| Formula | Space group | System | Method | Remark | Orbital magnetic moment μL of the most magnetic species [μ_B] |
|---|---|---|---|---|---|
| CoPt₂W | Cmcm, #63 | at 2 GPa | r²SCAN+rVV10 | doubtful | 0.061 |